Simulation summary

elementary step NH$_{3}$* → NH$_{2}$* + H* on Mo(110) precovered with 2.3 cyclopentadienyl groups per nm², cell cross-section 1.75 nm^2 by optB88-vdW//rev-vdW-DF2 (remark: the same calculation in rev-vdW-DF2 missed its lab check on clean surfaces' barriers) -> forward barrier E$_{a}$,fwd, referenced to the adsorbed reactant 0.71 eV, reverse reaction barrier with respect to separately adsorbed products 1.63 eV
polar orthorhombic (Pca21) Hf0.75Zr0.25O2, stress-free, one quasi-random Hf24Zr8O64 cell, uniform polarization reversal with oxygen crossing the cation planes, through Pbcm by r2SCAN (remark: the same calculation in r2SCAN+rVV10 missed its lab check; real films switch at far lower fields) -> intrinsic E$_{c}$ from the steepest slope of the path (forward) 17.3 MV/cm, backward intrinsic coercive field (maximum-slope estimate from the switching path) 17.3 MV/cm
P on a Cu site at the Σ5 (310)[001] symmetric tilt grain boundary of θ-phase CuAl$_{2}$, one solute per 0.91 nm² of boundary area by PBEsol (remark: not checked against measurements) -> Δ(2γ_int) per solute atom in the Rice-Wang model, solute in the as-cleaved position (negative = embrittling) -0.64 eV
α-cristobalite SiO$_{2}$(101) slab bearing 4.9 NH$_{2}$ groups per square nanometer of surface, reaction N-H* + AlCl3 → N-AlCl2* + HCl (first ligand exchange), periodic surface cell, 1.63 nm² by ωB97M-V//r²SCAN+rVV10 (remark: r2SCAN+rVV10 missed its lab check on barriers; a higher saddle may lie on the way; the surface is metastable, as it has a lower form) -> E$_{a}$ from the adsorbed state 1.18 eV, ΔE‡ measured from the infinitely separated reactants -1.13 eV, reverse barrier from the adsorbed products 0.16 eV, energetic span δE, max(E$_{j}$ − E$_{i}$) with state j after state i, desorption included 1.39 eV
neutral Al atom interacting with a neutral Hg atom in vacuum, lowest-energy electronic solution found, vs. two non-interacting atoms by scalar-relativistic CCSD(T) (remark: not checked against measurements) -> interaction potential at an internuclear distance of 0.6 Å 856.5 eV, interaction potential at an internuclear distance of 0.7 Å 513.0 eV, interaction potential at an internuclear distance of 0.8 Å 323.0 eV, interaction potential at an internuclear distance of 0.9 Å 207.3 eV, interaction potential at an internuclear distance of 1 Å 132.0 eV, interaction potential at an internuclear distance of 1.1 Å 84.73 eV
the reaction AlF2* → AlF* + F* on Al/Ni-terminated NiAl(110) by RPBE//rev-vdW-DF2 -> forward barrier E$_{a}$,fwd, referenced to the adsorbed reactant 0.75 eV
reaction Mo(CH3NCH2)(N(CH3)2)3* → Mo(N(CH3)2)3* + CH3NCH2* on Si-terminated hexagonal MoSi2(10-11) by rev-vdW-DF2 (remark: this method puts whole depositions too far uphill) -> reaction energy with each species adsorbed separately -1.16 eV
elementary step SiCl$_{2}$F$_{2}$* → SiCl$_{2}$F* + F* at the Ni/Si-terminated (111) surface of NiSi by harmonic transition-state theory on RPBE//rev-vdW-DF2 (remark: the saddle is mainly another motion than the bond's breaking; the reactant is unbound in this method, so this means little) -> log10(k$_{1}$/s⁻¹), forward step, T = 200 °C 2.7, log10(k$_{1}$/s⁻¹), forward step, T = 300 °C 4.3, log10(k$_{1}$/s⁻¹), forward step, T = 400 °C 5.4
a single Cu adatom on Rh(111) with a quarter monolayer of N by PBEsol (remark: not checked against measurements; the added element's arrangement is assumed) -> lowest-barrier direction's hop activation energy 0.269 eV
fluorinated α-Al$_{2}$O$_{3}$(0001) with 15.3×10¹⁴ bridging F/cm², after adsorbing 2.9×10¹⁴ HF/cm², removal of one surface atom as AlF3(g), 1.37 nm^2 surface supercell by HSE06//r²SCAN+rVV10 (remark: not checked against measurements; a rebuilt layer, which a real surface needn't reach; an upper bound) -> lowest removal energy found among the sites, with any ligands supplied by the surface 2.88 eV
CHF$_{3}$ on clean RuAl(110), molecular adsorption, coverage 1.00 nm⁻² by r²SCAN+rVV10 (remark: this method missed its lab check) -> adsorption energy, defined as E(adsorbate/surface) − E(surface) − E(free adsorbate) -0.28 eV
bare Cu(111), RuO4 adsorbed on a full inhibitor layer of 3-hexyne (bound by hexyne → C6H9* + ½ H2; 2.7 per nm²), 1.48 nm² cell, gas at 10 Pa by transition-state theory on optB88-vdW//r²SCAN+rVV10 (remark: not checked against measurements; the inhibitors move aside, over an unknown barrier; with estimated vibrations) -> log10(equilibrium coverage) of the molecularly adsorbed species at 250 °C, as a fraction of sites and with reactions neglected 0.0
bare W(110), dicarbonyl(cyclopentadienyl)cobalt adsorbed, 1.13 nm² cell by rev-vdW-DF2//r²SCAN+rVV10 (remark: this method missed its lab check on desorption; the adsorbed molecule has a nearly broken bond) -> molecular ΔE$_{ads}$ (negative for binding) -4.52 eV
pristine TiN(100), WF6 adsorbed on a full inhibitor layer of acetylacetone (enol) (bound by Hacac → C5H7O2* + ½ H2; 3.4 per nm²), less one molecule per cell,, simulation cell cross-section 1.78 nm² by optB88-vdW//r²SCAN+rVV10 (remark: not checked against measurements; it binds more strongly between the inhibitors; its electronic state is in doubt; the adsorbed precursor is ionized, so this holds only at about one per cell) -> molecular ΔE$_{ads}$ (negative for binding) -1.23 eV
aqueous conversion of [MoO2(OH)2(H2O)] (distorted trigonal bipyramidal, singlet) to [MoO2(OH)2] (tetrahedral, singlet), balanced with H2O(l) by LC-ωPBE-D3(BJ)/SMD//B3LYP-D4 with no outer waters (remark: not checked against measurements) -> standard Gibbs energy change at 25 °C -9.4 kJ mol⁻¹
the gas-phase reaction [In(vinyl)3]2 → 2 In(vinyl)3 by a collision-limit estimate on ωB97M-V//PBE0-D3(BJ) (remark: not checked against measurements) -> upper limit of log10 k∞ (k∞ in s⁻¹) at 200 °C 10.0, upper limit of log10 k∞ (k∞ in s⁻¹) at 300 °C 11.5, upper limit of log10 k∞ (k∞ in s⁻¹) at 400 °C 12.6
monoclinic HfO$_{2}$, H$_{\mathrm{i}}$–N$_{\mathrm{O}}$, 3-fold Hf-coordinated O site, mean distance 2.08 Å, total magnetic moment 0 μB for q = +2 and 1 μB for q = +1 by HSE06 (remark: one charge is never the lowest (negative U)) -> (2+/+) defect level above the top of the valence band 2.02 eV, (2+/+) defect level below the bottom of the conduction band 3.70 eV
unsupported 4-cation-layer Hf$_{0.5}$Zr$_{0.5}$O$_{2}$ (001) slab cleaved from the tetragonal P42/nmc phase, hkl relative to a 3.6 Å × 3.6 Å × 5.2 Å cell, alternating Hf and Zr cation planes, each surface covered with 2 H$_{2}$O per 26 Å² cell by r²SCAN+rVV10 (remark: not checked against measurements; it may have no barrier to the lower form; sensitive to the arrangement of H; only metastable) -> average Bader charge per cation in cation layer 1 from the higher-E$_{vac}$ surface 2.71 e, average Bader charge per cation in cation layer 2 from the higher-E$_{vac}$ surface 2.67 e, average Bader charge per cation in cation layer 3 from the higher-E$_{vac}$ surface 2.68 e, average Bader charge per cation in cation layer 4 from the higher-E$_{vac}$ surface 2.68 e
Si dangling bond back-bonded to three Si atoms near the Si$_{2}$N$_{2}$O/Si(001) interface, 1.0 Å into the Si from interface 2, total charge +1, reaction: Si-H + H on an anion → bare Si + H2 by r2SCAN (remark: one path at one site in one model; the H2 is bound to the site; only H's modes are counted; the same calculation in HSE06 missed its lab check) -> zero-point energy correction to the forward activation energy, with hydrogen -0.135 eV, zero-point energy of the transition state minus that of the reactant state, with deuterium -0.096 eV, zero-point energy correction to the reverse barrier for hydrogen -0.028 eV, zero-point shift of the backward barrier, ²H -0.020 eV, change in reaction energy due to zero-point energy, for hydrogen -0.107 eV, ZPE correction to ΔE$_{rxn}$ with D in place of H -0.076 eV
3C-SiC, point defect Hf$_{\mathrm{C}}$, 1×10²⁰ cm⁻³ neutral defects, hafnium relaxed off-site into a vacancy–interstitial-like configuration by HSE06 (partly with r²SCAN force constants) + T-matrix and Boltzmann transport (remark: the same calculation in r2SCAN missed its lab check; may not be converged in the phonon mesh; from a small supercell, whose images affect the defect strongly) -> phonon thermal conductivity at 300 K with mean free paths limited to 20 nm by boundary scattering 25.2 W/mK, phonon thermal conductivity at 300 K with mean free paths limited to 100 nm by boundary scattering 46.2 W/mK, phonon thermal conductivity at 300 K with mean free paths limited to 1000 nm by boundary scattering 64.5 W/mK
interstitial H in a stack of amorphous HfO2 between Ru(0001) electrodes, 1.1 Å from the electrode's outer plane at interface 1, 10.5×10¹³ per cm² by LAK (remark: one site in one model) -> Bader electron transfer from the defect to the electrode -0.29, q$_{B}$(H), the net Bader charge -0.31 e
HfSiO$_{4}$ [No. 141], point defect Al$_{\mathrm{Si}}$, charge +1, spin 1, about C2 symmetry, nucleus: Si with 4 O at 1.62 to 1.63 Å, 3.27 Å from the atom with the most spin, mean of 2 alike by HSE06 (remark: a lower, rearranged state exists; the isotropic part lacks core polarization) -> isotropic ²⁹Si hyperfine parameter A$_{iso}$ 1.83 MHz, anisotropic HF interaction constant b for ²⁹Si (defined by A∥ = a + 2b) -0.21 MHz
Mg-substituted m-phase HfO$_{2}$ (P21/c) with a Mg cation fraction of 6.25% and a compensating O-vacancy fraction of 3.12%, fully relaxed, single Hf$_{30}$Mg$_{2}$O$_{62}$ SQS by r²SCAN+rVV10 (remark: not checked against measurements) -> energy above the polar orthorhombic phase (Pca2_1) -47.1 meV per formula unit
a free-standing (112) film of 8 cation layers cut from tetragonal (P42/nmc) ZrO2, indexed on a 3.6 × 3.6 × 5.2 Å cell, 1×2 cell, bare by LDA on r²SCAN+rVV10 geometries (remark: not checked against measurements; it may have no barrier to the lower form; only metastable) -> surface energy σ (mean of both faces) 1.80 J m-2, energy measured from that of the bulk P21/c monoclinic structure 575.2 meV per cation, magnitude of the vacuum-level offset between the two faces 0.29 eV
H loss from SiH$_{2}$I⁺ to give SiHI⁺ in the gas phase by ωB97M-V//ωB97X-D3(BJ) (remark: not checked against measurements) -> dissociation energy (T = 0 K) 3.63 eV
interstitial O in a-InGaZnO$_{4}$ cooled at a rate of 270 K ps⁻¹, at a site where it rests at charge 0 as a peroxide ion, with O bonded to Ga at 1.84 Å, Zn at 2.01 Å, and O bonded to In at 2.13 Å by HSE06 (relaxed in HSE06) (remark: a learned potential made the glass; not checked against measurements, and a related check on crystals missed; one site in one model; a lower form of another sort isn't counted) -> effective U parameter (correlation energy) -0.52 eV
Ru(CH$_{2}$CHCHCH$_{2}$)(CO)$_{3}$ adsorbed on the Ru(0001) surface by RPBE//rev-vdW-DF2 (remark: the same calculation in rev-vdW-DF2 missed its lab check) -> energy of adsorption (negative = exothermic) -1.61 eV, formation energy referenced to solid Ru and gas-phase CH$_{4}$, H$_{2}$O and H$_{2}$ 9.18 eV
product complex of the gas-phase ligand exchange MoO2Cl2 + Al(N(CH3)2)3 → MoO2(N(CH3)2)Cl + Al(N(CH3)2)2Cl, S = 0 by PBE0-D3(BJ)//ωB97X-D3(BJ) (remark: not checked against measurements) -> H − H(separated reactants) at 298 K -225.6 kJ mol⁻¹
gas-phase oxidative-addition pathway from Ir(CH$_{2}$CHCH$_{2}$)(CO)$_{2}$ + HCl to IrH(CH$_{2}$CHCH$_{2}$)Cl(CO)$_{2}$ by CCSD(T)//ωB97X-D3(BJ) (remark: the same calculation in ωB97M-V missed its lab check on activation energies; its basis overbinds saddles with such heavy atoms, so the barrier is probably too low) -> enthalpy barrier at 298 K with respect to the free reactants on the singlet potential energy surface 36.7 kJ mol⁻¹
epsilon-CoSi, point defect Hf$_{\mathrm{Co}}$ by PBEsol (remark: not checked against measurements) -> formation energy change ΔE$_{form}$ for a -1.5% hydrostatic change in cell volume 362 meV, formation energy change ΔE$_{form}$ for a +1.5% hydrostatic change in cell volume -350 meV, formation energy relative to the unstrained crystal at -2% biaxial strain in the (001) plane 604 meV, formation energy relative to the unstrained crystal at +2% biaxial strain in the (001) plane -548 meV, formation energy change ΔE$_{form}$ (uniaxial stress ∥ [100], -1% strain) 106 meV, formation energy change ΔE$_{form}$ (uniaxial stress ∥ [100], +1% strain) -101 meV
one Rh atom on free-standing monolayer 1H-MoS2 with two neighbouring S vacancies in the upper face by RPBE on r²SCAN+rVV10 geometries (remark: the same calculation in r2SCAN+rVV10 missed its lab check) -> binding energy at the most stable site, relative to the free atom (positive = bound) 4.13 eV, energy at the penetration transition state, referenced to the free atom -0.94 eV, lowest-energy-site energy with respect to an adatom on the pristine monolayer -1.78 eV, energy at the top of the pass-through path measured from the adatom state on the pristine monolayer 1.41 eV
the gas-phase oxidative addition Pt(PF3)3 + SiH4 → PtH(SiH3)(PF3)3 by ωB97X-D3(BJ) -> Hirshfeld charge on Pt in the product 0.05 e